Computed values

r2SCAN+rVV10 run on Ag2In in Cmcm finished: calculated band gap = 0.0 eV
PBEsol+D3(BJ) run on BaLuO6I in P312, +3% biaxial strain in the (0001) plane finished: calculated smallest direct gap = 1.635 eV
r²SCAN run on LaAgSi (lanthanum silver silicide) in I41md, -2.4% biaxial strain in the (001) plane finished: strain normal to the (001) plane = 1.667 %
OFR2 run on Hg2ZnSeTe2 in Imm2, at 3 GPa finished: volume = 29 Å³ per atom
BLYP run on Pd-Ni-In compound PdNi2In in P4/mmm finished: volume = 15 Å³ per atom
r2SCAN+D3(BJ) run on Ga2AlPAs2 in I-4m2, +0.8% biaxial strain in the (001) plane finished: calculated smallest direct gap = 1.731 eV
BEEF-vdW run on SrCaAuP in F-43m finished: lowest optical phonon at the zone centre (negative if imaginary) = 81.59 cm⁻¹
GGA-PBEsol run on Pt-Al compound Pt5Al3 in Cmmm finished: bulk modulus = 226 GPa